barium magnesium oxide Ba3MgO (Pm-3m), +2% (001) biaxial strain, out-of-plane dimension fixed by SevenNet-0 (machine-learned potential) -> E(ε) − E(0) 6.375 meV per atom, half-trace of the in-plane stress tensor (compression negative) 1.332 GPa
magnesium mercury sulfide Mg3HgS4 (Cmmm), +5.4% shear deformation between [100] and [010] by SevenNet-l3i5 (machine-learned potential) -> E(ε) − E(0) 6.199 meV per atom, τ_shear 1.934 GPa
hafnium tin oxide HfSnO4 (C2/c), (100)-plane biaxial strain: -0.75% by MACE-MPA-0 (machine-learned potential) -> E(ε) − E(0) 1.616 meV per atom, half-trace of the in-plane stress tensor (compression negative) -2.992 GPa
SrCuO6I (P312), ε = +1.5% along [1-100], all other strain components zero by AM05 (remark: doubtful) -> E(ε) − E(0) 1.515 meV per atom, uniaxial stress σ (positive in tension) 2.358 GPa
Zn5Se3STe (Cm), (001)-plane biaxial strain: +2% by CHGNet 0.3.0 (machine-learned potential) -> E(ε) − E(0) 2.620 meV per atom, half-trace of the in-plane stress tensor (compression negative) 0.874 GPa
silver mercury indium selenide AgHg2InSe4 (I-42m), (001)-plane biaxial strain: -2% by SCAN+rVV10 -> E(ε) − E(0) 2.907 meV per atom, half-trace of the in-plane stress tensor (compression negative) -0.826 GPa
barium gallium aluminum selenide BaGaAlSe4 (P4/nbm), (001)-plane biaxial strain: -1.5% by r2SCAN meta-GGA -> E(ε) − E(0) 2.546 meV per atom, half-trace of the in-plane stress tensor (compression negative) -0.956 GPa
Cd2SnPbGe2P2As2 (P1), (100)-plane biaxial strain: -0.8% by HSE06 hybrid DFT -> E(ε) − E(0) 0.997 meV per atom, half-trace of the in-plane stress tensor (compression negative) -0.839 GPa
InGaAl4N3P3 (Cm), +3% uniaxial strain parallel to [100] by DFT (PBEsol) -> E(ε) − E(0) 6.701 meV per atom, uniaxial stress σ (positive in tension) 4.569 GPa
rock-salt SnTe (Fm-3m), +1% uniaxial strain along [110] by DFT-LDA -> E(ε) − E(0) 0.586 meV per atom, uniaxial stress σ (positive in tension) 0.618 GPa
CuAu-ordered copper aluminium diselenide (P-4m2), +1.6% uniaxial strain parallel to [110] by rVV10 -> E(ε) − E(0) 0.386 meV per atom, uniaxial stress σ (positive in tension) 0.356 GPa
tin zirconium chloride SnZrCl6 (R-3), +1.6% uniaxial strain parallel to [0001] by r2SCAN meta-GGA -> E(ε) − E(0) 0.505 meV per atom, uniaxial stress σ (positive in tension) 0.364 GPa